Calculated properties

RPBE predicts that In2SbP in I-42d (remark: relaxed again to a volume 8% larger than its try's) has a DFT (RPBE) adsorption energy for O* of 0.61 eV, a ΔE_ads(CO) at the RPBE level of -0.04 eV and a difference in adsorption energy (O minus CO) calculated with the RPBE functional of 0.65 eV. r2SCAN+rVV10 predicts that a neutral vacancy on the S sublattice in rhombohedral InSiS3 in #148 has a change in net spin moment caused by a single vacancy of 0.00 μB. RPA on RPBE's orbitals, for r2SCAN+rVV10's lowest face gives orthorhombic WNb in #65 a γ_RPA of 3.17 J m⁻². r2SCAN+rVV10 predicts that orthorhombic CuTb2KS4 in #63 (remark: 4f moments left out) has a net magnetic moment μ of 0.0 μ_B/atom. DFT (r2SCAN) gives PbFCl-type LaSF a ΔEf of -3.5 eV atom⁻¹. r2SCAN+rVV10 predicts that the (312) tetragonal Nd2SrSe4 surface in #122 has a γ_surf of 0.9 J m⁻². DFT (r2SCAN) predicts that the (11-20) rhombohedral Cr2Ba3S6 surface in #167 has a γ_surf of 0.6 J m⁻². DFT (r2SCAN) predicts that tetragonal Sn16Be15OsAs32 in #81 has a G of 37 GPa and an E of 95 GPa. r2SCAN+rVV10 predicts that Mg2CdZnSe4 in I-42m has a ρ of 4.40 g/cm3, a formation energy ΔEcp relative to the most competing phases of 17 meV atom⁻¹ and a cohesive energy (E_coh) of 3.28 eV atom⁻¹. DFT (r2SCAN) predicts that the (010) orthorhombic Y2GeAs surface in #63 has a γ_surf of 0.8 J m⁻². DFT (r2SCAN) predicts that the (11-20) rhombohedral RuSr4O6 surface in #167 has an ionization potential of 2.2 eV. r2SCAN+rVV10 gives TlTa2S4 in P-6m2 (remark: with most of the surface rearranged) a mean surface energy of the equilibrium morphology of 0.52 J m⁻², a Wulff area ratio A_{hkl}/A_total for the dominant form of 56 %, an equilibrium crystal shape (ECS) flatness of 3.86, an elongation of the crystal's equilibrium form of 1, a particle sphericity from the Wulff construction of 0.71 and a formation energy of a 5-nanometer particle of -1.030 eV atom⁻¹. DFT (r2SCAN) gives the (111) triclinic Bi7YAg8K8Cl40 surface in #2 (remark: perhaps lowered by a distortion) a γ_surf of 0.2 J m⁻². r2SCAN+rVV10 gives Sc2PtSn in P21/m a calculated energy band gap of 0.0 eV. r2SCAN+U gives Cs2MnF5 in P4/mmm a net magnetic moment μ of 0.0 μ_B/atom. DFT (r2SCAN) predicts that the (10-13) trigonal PdCdAs4O12 surface in #162 has a γ_surf of 1.0 J m⁻². r2SCAN+rVV10 gives Mg3N2 in Pmma a bulk modulus of 119 GPa. hybrid DFT (HSE06) predicts that orthorhombic PbBaOTe in #62 has a calculated smallest direct band-gap energy Eg,dir of 1.99 eV. r2SCAN+rVV10 predicts that rhombohedral Sn3MgCu2S8 in #166 (non-spin-polarized) has an atomic volume of 20 Å³ per atom. r2SCAN+rVV10 predicts that orthorhombic InLa3Te6 in #58 has a net magnetic moment μ of 0.0 μ_B/atom. DFT (r2SCAN) gives Gd3LuMo6O24 in P1 (remark: the magnetic order is undecided) a largest site-resolved magnetic moment of 6.89 μB, a magnetization of 0.53 T and a lowest energy among non-FM spin configurations, referenced to FM of 0.0 meV per magnetic atom. DFT (r2SCAN) predicts that the (112) tetragonal HfSc4N5 surface in #139 has a γ_surf of 1.8 J m⁻². DFT (r2SCAN) predicts that triclinic Ru2Gd3CaLi2O12 in #1 (element: Ru) has a range of ⁹⁹Ru isomer shifts across sites of 0.12 mm/s and a nuclear quadrupole coupling of Ru-99 of 0.57 mm/s. hybrid DFT (HSE06) gives tetragonal InZn2AgTe4 in #121 a calculated smallest direct band-gap energy Eg,dir of 1.46 eV and a calculated band gap with SOC of 1.18 eV.